Computed values

compound; symmetry; method; enthalpy of formation [eV per atom]
Ga₂NiSb₃; P3m1; r2SCAN+rVV10; -0.17
TaNF2; P-421m; r2SCAN+rVV10; -2.55
Ru2AgGe; P1; r2SCAN; -0.06
CoCr₃CuTe₆; P312; r2SCAN; -0.26